Computed values

When AsPTe3 (Cm) is calculated with mBEEF (remark: doubtful: it includes the strain energy of another functional's geometry), the alloy formation enthalpy from the C2/m parent compounds As2Te3 and P2Te3 is 8.014 meV per atom.